{"formula": "tetragonal Mg₂GeSiP₄", "sg": "I-4", "xc": "r²SCAN", "density [g/cm³]": 2.654, "mean NN distance [Å]": 2.332, "length of lattice vector a [Å]": 5.735, "c-axis lattice parameter [Å]": 10.39, "average Mg-site bond length (4 nearest neighbors) [Å]": 2.539}
{"formula": "cubic TaRhNi₄", "sg": "F-43m", "case": "+1% biaxial strain parallel to (111)", "xc": "r²SCAN", "calculated bandgap [eV]": 0.00}